Calculated properties

We ran ωB97M-V//ωB97X-D3(BJ) on the oxidative addition of CH4 to Ir(acac)(CO)2 to form IrH(acac)(CH3)(CO)2 in the gas phase (acac: acetylacetonate) (remark: this method missed its lab check on activation energies) and found that its activation enthalpy at 298 K (from separated reactants, singlet path) is 163.8 kJ/mol.
When atomic F adsorbed on clean Ge(100)-p(2×2) with buckled dimers (coverage 0.78 per nm²) is calculated with r²SCAN+rVV10, the deformation energy of the surface is 0.57 eV, the interaction energy of the deformed adsorbate and surface is -5.09 eV, the nonlocal dispersion term of the adsorption energy is -0.04 eV, the zero-point energy change on adsorption is 0.05 eV and the highest harmonic wavenumber of the adsorbate is 635 cm-1.
When the etch step ClF3(g) → ClF2 (near the surface, with no covalent bond to it) + F (on 1 S), where the ClF2 is held as an anion (ClF3 breaking its Cl-F bond) on monolayer MoS2 (1.40 nm² cell) is calculated with HSE06-D3(BJ)//r²SCAN+rVV10 (remark: not checked against measurements), the activation barrier (from the adsorbed state) is 0.74 eV, the transition-state energy (relative to the separated reactants) is 0.43 eV, the reverse barrier is 0.79 eV and the overall barrier (largest rise from any state to a later one) is 0.74 eV.
When an O atom (neighbours Ga at 1.82 Å (which has 4 O), Ga at 1.83 Å (4 O), Zn at 2.06 Å (4 O); 3.9 Å from the defect) at an O vacancy (charge 0; the missing O was bonded to 1 In, 1 Ga and 1 Zn; nearest metals Zn at 1.7 Å, In at 2.0 Å, Ga at 2.6 Å, Zn at 3.2 Å and Ga at 3.6 Å) in amorphous In-Ga-Zn oxide (In:Ga:Zn = 1:3:2) (1 eV broadening, energy scale calibrated to ZnO's measured peak) is calculated with r²SCAN with half a core hole (remark: such values missed their lab check; a learned potential made the glass), the onset of the O K-edge absorption (where the cross-section reaches 0.25 Mb) is 532.70 eV, the centroid of the O K-edge absorption (over 528 to 548 eV) is 539.12 eV, the peak energy of the O K-edge absorption (1st of 3 peaks) is 534.7 eV, the peak energy of the O K-edge absorption (2nd of 3 peaks) is 537.6 eV and the peak energy of the O K-edge absorption (3rd of 3 peaks) is 541.0 eV.
When H2Se on fluorinated α-Al2O3(0001) with 15.3 bridging F/nm² (coverage 0.73 per nm², intact) is calculated with r²SCAN+rVV10, the deformation energy of the surface is 0.00 eV, the deformation energy of the adsorbate is 0.00 eV, the interaction energy of the deformed adsorbate and surface is -0.15 eV, the nonlocal dispersion term of the adsorption energy is -0.11 eV, the zero-point energy change on adsorption is 0.03 eV and the highest harmonic wavenumber of the adsorbate is 2439 cm-1.
When an N atom (bonded to 4 Ga at 1.91 to 1.97 Å; 2.4 Å from the defect's centre; 6.1 Å into the GaN from the interface at the N face (000-1) of GaN) at interstitial H (charge -1; 5.5 Å into the GaN from the interface at the Ga face (0001) of GaN) in a stack of pseudomorphic Al0.25Ga0.75N/GaN(0001) is calculated with PBEsol ΔSCF on HSE06 geometries (remark: atoms' shifts narrowly missed their lab check; one small model of the interface; the alloy is an ordered stand-in), the core-level N 1s binding-energy shift (relative to the mean line inside the GaN without the defect) is -0.75 eV, the initial-state part of the N 1s shift (relative to the mean line inside the GaN without the defect) is -0.72 eV and the final-state (screening) part of the N 1s shift (relative to the mean line inside the GaN without the defect) is -0.03 eV.
We ran r²SCAN on r²SCAN+rVV10 geometries on one CO2 molecule in P-doped silica glass (PSG, atomic P/Si = 1/8, Si32P4O74 supercell) (at one cell's lowest site, centred 2.78 Å from the nearest atom of the undisturbed glass, closest contact C to O 2.82 Å) (remark: not checked against measurements; the glass is a bond-switching model) and found that its solution energy (from the free gas, negative if bound) is -0.18 eV.
We ran harmonic transition-state theory on optB88-vdW//rev-vdW-DF2 on the reaction CHOH* → HCO* + H* on Si-terminated MnP-type RhSi(011) (axes b < a < c) (remark: the same calculation in rev-vdW-DF2 missed its lab check on barriers) and found that its log10 of the forward rate constant in s⁻¹ (200 °C) is 9.8, its log10 of the forward rate constant in s⁻¹ (300 °C) is 10.4, its log10 of the forward rate constant in s⁻¹ (400 °C) is 10.9 and its log10 of the backward rate constant in s⁻¹ (300 °C, per site at unit coverages) is 6.0.